Simulation summary

| Formula | Case | Theory | Remark | Result |
|---|---|---|---|---|
| c-silicon | O interstitial next to substitutional Al, charge +1, C2v symmetry, local vibrational mode: the 2nd highest of 3, an asymmetric Si-Al-Si stretch | r2SCAN | - | harmonic wavenumber 547 1/cm; harmonic frequency calculated in the 64-atom host supercell with one k-point 549 1/cm |
| (101)-oriented alpha-cristobalite SiO2 with 4.9 Q3 Si-OH surface sites per nm² | band of the O-H stretch of weakly hydrogen-bonded OH bonded to Si (4 modes per cell) at the reacting site before the step O-H* + MoOCl4 → O-MoOCl3* + HCl, lateral cell size 1.6 nm² | r2SCAN+rVV10 | such values missed their lab check in r2SCAN+rVV10 | harmonic band position averaged over modes with intensities as weights 3696 1/cm; harmonic vibrational frequency upon H-to-D isotopic substitution 2692 1/cm |